With r²SCAN+rVV10, we obtain for wurtzite GaN with Ca on 12.5% of the cation sites and Hf on 12.5% of the cation sites (stress-free, one quasi-random Ga36Ca6Hf6N48 cell, uniform polarization reversal through the layered hexagonal structure) (remark: this method missed its lab check; real films switch at far lower fields) an intrinsic switching field from the maximum slope of the energy path, forward of 24.4 MV/cm and an intrinsic E_c from the steepest slope of the path (backward) of 24.7 MV/cm.